[LAK on r2SCAN geometries] non-crystalline In–Ga–Zn oxide with [In]:[Ga]:[Zn] = 2:3:1, In atom (neighbours O at 2.09, 2.12, 2.15, 2.18, 2.32 and 2.36 Å; nearest metal In at 2.99 Å; 4.01 Å from the defect) at an O vacancy with one H 3.0 Å away (charge 0; as H on metal; the missing O was bonded to 2 In, 1 Ga and 1 Zn; the metals nearest to the vacant site are In at 1.9 Å, In at 2.0 Å, In at 2.6 Å, In at 2.9 Å and In at 3.4 Å) (remark: a learned potential made the glass; the structure isn't a minimum in HSE06; this form is never the stable one in HSE06): spin-up minus spin-down s-electron count in the atomic PAW sphere = 0.002 electrons, p component of the local spin magnetization in the PAW sphere = 0.000 electrons, on-site d spin population (PAW sphere) = 0.000 electrons
[r2SCAN] amorphous InGaZnO4 (cooled at 3 K/ps), In atom (neighbours O at 2.10, 2.13, 2.18, 2.23 and 2.39 Å; nearest metal In at 3.17 Å; 2.09 Å from the defect) at an O vacancy holding one H (charge 0; as H on metal; the missing O was bonded to 2 In and 1 Zn; nearest metals In at 1.9 Å, In at 2.1 Å, Zn at 2.1 Å, Ga at 3.3 Å and Zn at 3.4 Å) (remark: a learned potential made the glass; it may ionize in a larger cell; this form is never the stable one in HSE06): spin-up minus spin-down s-electron count in the atomic PAW sphere = 0.051 electrons, p component of the local spin magnetization in the PAW sphere = 0.024 electrons, on-site d spin population (PAW sphere) = 0.004 electrons